Simulation summary

Compound, Symmetry, Method, Remark, Energy of mixing from NbMo3Se8 and NbW3Se8 in the Pmm2 structure [meV/atom]
NbMo2WSe8, Pmm2, RPBE, doubtful: it includes the strain energy of another functional's geometry, -0.402